| crystal | symmetry | functional | average electronic part of the relative permittivity | n∞ (orientational average) |
|---|---|---|---|---|
| orthorhombic YInO3 | - | GAM | 4.354 | 2.087 |
| FrCs2I3F6 | C2/m | DFT (PBEsol) | 2.918 | 1.708 |